First-principles data

| formula | space group | system | functional | remark | result |
|---|---|---|---|---|---|
| Nb4N5 | I4/m | - | MS-PBEl | - | density of electronic states g(E) within roughly 0.2 eV on either side of the Fermi level 0.203 states/eV per atom |
| Mg1 N3 Zr2 | Pnma, orthorhombic | (001) face, 4.8 Å film | HSEsol | - | density of electronic states g(E) within roughly 0.2 eV on either side of the Fermi level 0.244 states/eV per atom |
| Al2 Mg3 Pd4 | P-3m1, trigonal | (10-10) face, 11.3 Å film | rev-vdW-DF2 | - | density of electronic states g(E) within roughly 0.2 eV on either side of the Fermi level 0.376 states/eV per atom |
| Sc3Hf2N4 | C2/m | (001) surface, 13.4 Å film | r2SCAN+SOC | - | density of electronic states g(E) within roughly 0.2 eV on either side of the Fermi level 0.449 states/eV per atom |
| Mn2 S1 Se2 | R-3m, rhombohedral | nanosheet, 2 layers | r2SCAN+rVV10 | - | density of electronic states g(E) within roughly 0.2 eV on either side of the Fermi level 0.251 states/eV per atom; spin polarization near the Fermi level 99.96 %; maximum local spin moment 4.019 μB; orbital magnetic moment μ_L of the most magnetic species 0.014 μB |
| Ta2AlC MAX phase | P63/mmc | (11-20) surface, 4.6 Å film | PBEsol | doubtful | density of electronic states g(E) within roughly 0.2 eV on either side of the Fermi level 0.439 states/eV per atom |
| Au1 Cu1 | Pm-3m, cubic | (110) face, 6.5 Å film | HSE06 | doubtful | density of electronic states g(E) within roughly 0.2 eV on either side of the Fermi level 0.245 states/eV per atom |
| As1 Fe3 | P6_3/mmc, hexagonal | - | PBEsol+SOC | - | density of electronic states g(E) within roughly 0.2 eV on either side of the Fermi level 0.985 states/eV per atom; maximum local spin moment 1.980 μB; largest orbital moment magnitude on any atom 0.046 μB |
| Co3 Cu1 Ru1 | R3m, rhombohedral | (11-20) face, 7.6 Å film | BEEF-vdW | - | density of electronic states g(E) within roughly 0.2 eV on either side of the Fermi level 1.085 states/eV per atom; spin polarization near the Fermi level -36.81 %; maximum local spin moment 1.827 μB |
| In1 Sn5 | Cmmm, orthorhombic | - | LDA | doubtful | density of electronic states g(E) within roughly 0.2 eV on either side of the Fermi level 0.500 states/eV per atom |
| Mo5 Nb6 Ru1 | Immm, orthorhombic | (001) face, 20.3 Å film | rev-vdW-DF2 | - | density of electronic states g(E) within roughly 0.2 eV on either side of the Fermi level 0.722 states/eV per atom |
| TaAu5 | C2/m | (110) surface, 11.1 Å film | HSE06 | - | density of electronic states g(E) within roughly 0.2 eV on either side of the Fermi level 0.351 states/eV per atom |
| C1 Mo1 N2 Nb3 | Immm, orthorhombic | - | HISS | - | density of electronic states g(E) within roughly 0.2 eV on either side of the Fermi level 0.289 states/eV per atom |
| Ag1 O3 Se1 | P2_1/m, monoclinic | nanosheet, 2 layers | r2SCAN+D3(BJ) | - | density of electronic states g(E) within roughly 0.2 eV on either side of the Fermi level 0.600 states/eV per atom |
| L12 Pt3Ag | Pm-3m | (311) surface, 7.1 Å film | LDA | doubtful | density of electronic states g(E) within roughly 0.2 eV on either side of the Fermi level 1.231 states/eV per atom |
| Ta6 Ti1 W5 | Immm, orthorhombic | (001) face, 6.8 Å film | r2SCAN | - | density of electronic states g(E) within roughly 0.2 eV on either side of the Fermi level 1.018 states/eV per atom |
| Mg1 Ni1 Tb1 | Cmcm, orthorhombic | (001) face, 3.9 Å film | PBEsol | - | density of electronic states g(E) within roughly 0.2 eV on either side of the Fermi level 3.072 states/eV per atom; spin polarization near the Fermi level -74.60 %; maximum local spin moment 5.769 μB |
| RuRh3 | I4/mmm | (100) surface, 5.7 Å film | r2SCAN | doubtful | density of electronic states g(E) within roughly 0.2 eV on either side of the Fermi level 1.444 states/eV per atom |
| Al2 Co1 Ru2 | I4/mmm, tetragonal | (001) face, 21.1 Å film | PBEsol | - | density of electronic states g(E) within roughly 0.2 eV on either side of the Fermi level 0.862 states/eV per atom; spin polarization near the Fermi level -26.39 %; maximum local spin moment 1.859 μB; E_MCA (positive: easy axis, negative: easy plane) 0.043 meV/atom; orbital magnetic moment μ_L of the most magnetic species 0.098 μB |
| Ti1 V2 | - | (10-10) thin film, about 13 Å thick | PBEsol | - | density of electronic states g(E) within roughly 0.2 eV on either side of the Fermi level 1.645 states/eV per atom |
| YCo2Ge2 | P4/nmm | - | PBEsol | - | density of electronic states g(E) within roughly 0.2 eV on either side of the Fermi level 0.767 states/eV per atom; polycrystalline shear modulus in the Voigt-Reuss-Hill approximation 55.61 GPa; modulus of elasticity (Hill average) 148.3 GPa; stiffness matrix element C11 215.6 GPa; stiffness matrix element C12 100.3 GPa; stiffness matrix element C13 125.6 GPa |
| Au2 Ga1 Y3 | P4/mmm, tetragonal | (110) face, 7.5 Å film | HSE06 | - | density of electronic states g(E) within roughly 0.2 eV on either side of the Fermi level 0.737 states/eV per atom |
| B1 Mn1 Si1 | P2_1/m, monoclinic | - | PBEsol | - | density of electronic states g(E) within roughly 0.2 eV on either side of the Fermi level 0.177 states/eV per atom |
| Cu1 Ir2 Zn1 | P4mm, tetragonal | - | r2SCAN | - | density of electronic states g(E) within roughly 0.2 eV on either side of the Fermi level 0.702 states/eV per atom; Fermi velocity averaged over the Fermi surface 3.724 10⁵ m/s |